Tl2AgGaF6 (space group Fm-3m) by hybrid DFT (HSE06) -> calculated electronic band gap 4.71 eV
Be2PtS3 (space group P-4m2) by r2SCAN, on the structure from r2SCAN, of the electrons alone, at long wavelengths -> refractive index n (r2SCAN) 2.655, birefringence calculated with r²SCAN 0.065
TiTaAlB6 (space group P-6m2) by DFT-PBE -> V/N 8.7 Å³/atom
RbCuCl3 (space group P21/c) by r2SCAN+rVV10 -> largest atomic magnetic moment 0.58 μ_B, saturation magnetic polarisation Js 0.00 T, E(lowest non-FM order) − E(FM) -2 meV per magnetic atom
CsNiO2 (space group C2/c), element: Ni by PBEsol+U+V (U and V by linear response) -> maximum local magnetic moment (PBEsol+U+V) 0.90 μ_B
HgPtF6 (space group C2/m) by DFT (r2SCAN) -> mass per unit volume 7.35 g cm⁻³, E_hull (compound itself excluded from the hull) 23 meV atom⁻¹, cohesive energy Ec 2.99 eV atom⁻¹ [experiment: HgPtF6 (LiSbF6 type, R-3): density 7.55 g/cm³ (powder)]
Rb2PbBr2Cl4 (space group I4/mmm) by r2SCAN+rVV10 -> mass per unit volume 4.09 g cm⁻³, E_hull (compound itself excluded from the hull) 30 meV atom⁻¹, cohesive energy Ec 2.94 eV atom⁻¹
CaY2ThTe6 (space group C2/m) by r2SCAN+rVV10 -> V/N 35.7 Å³/atom
Sc2S3 (space group R3), no spin by DFT (r2SCAN) -> V/N 21.6 Å³/atom
ZrTiAl4 (space group F-43m) by DFT (r2SCAN) -> shear modulus G 102 GPa, modulus of elasticity in tension 239 GPa
NiO(OH) (space group Cm) by r2SCAN+U -> calculated direct gap Eg^dir 0.64 eV
Sc3CoRuGa4 (space group P-6) by DFT (r2SCAN) -> ΔHf -0.62 eV atom⁻¹
VCrGeC (space group P63mc) by DFT-PBE -> V/N 11.6 Å³/atom
K2SbAs3Te2 (space group P-1) by r2SCAN+rVV10 -> mass per unit volume 4.33 g cm⁻³, cohesive energy Ec 2.87 eV atom⁻¹
Ra2NbWO6 (space group Fm-3m) by r2SCAN+U -> V/N 14.4 Å³/atom
Ba3CuCoVO8 (space group Cm) by DFT (r2SCAN) -> calculated direct gap Eg^dir 0.60 eV